First-principles data

r²SCAN+U run on pseudobrookite-type CoTi2O5 finished: volume = 11 Å³/atom
r²SCAN run on monoclinic CsCu2AuF8 (C2/m) finished: volume = 15 Å³/atom
r²SCAN+rVV10 run on hexagonal Cs3Rb3SeS2 (P-62m) finished: volume = 38 Å³/atom
r²SCAN run on SrMgH4 (Cmc21) finished: volume = 12 Å³/atom
r²SCAN run on tetragonal BeAl2C2 (I-42d) finished: volume = 10 Å³/atom
PBE run on trigonal Y2GeI2 (P-3m1) finished: volume = 36 Å³/atom
r²SCAN run on LaGdO3 (Pnma) finished: volume = 16 Å³/atom
r²SCAN run on orthorhombic Sr2BiO2(AsO4) (Cmc21) finished: volume = 17 Å³/atom
r²SCAN run on CdTi2SnO6 (R-3) finished: volume = 14 Å³/atom
r²SCAN+U run on rhombohedral Co2FeTaO6 (R3) finished: volume = 11 Å³/atom
r²SCAN run on Li2PtS3 (C2/m) finished: volume = 17 Å³/atom
r²SCAN run on rhombohedral Mn2Ni4SnGe (R-3m) finished: volume = 13 Å³/atom
r²SCAN+rVV10 run on cubic LaAuO (P213) finished: volume = 22 Å³/atom
r²SCAN run on orthorhombic La2Au2ZnGe (Pmmn), treated as non-magnetic finished: volume = 24 Å³/atom
r²SCAN+U run on Cr2O3(AsO4) (P1) finished: volume = 14 Å³/atom
HSE06 run on orthorhombic MgBeO2 (Pna21) finished: volume = 9 Å³/atom
r²SCAN run on hexagonal CoBeB (P-62m) finished: volume = 7 Å³/atom
HSE06+D3 run on cubic KPbNbTcO6 (F-43m) finished: volume = 12 Å³/atom
r²SCAN run on triclinic NaNiRuO4 (P-1) finished: volume = 12 Å³/atom
r²SCANh run on cubic perovskite SrFeO3 finished: volume = 11 Å³/atom
r²SCAN run on hexagonal NaZnP (P63/mmc) finished: volume = 20 Å³/atom
r²SCAN+U run on tetragonal FeCr2O6 (P42/mnm) finished: volume = 10 Å³/atom
r²SCAN+rVV10 run on orthorhombic Cs2TiS4 (Cmcm) finished: volume = 29 Å³/atom
r²SCAN run on Rb2TcI6 (Fm-3m) finished: volume = 42 Å³/atom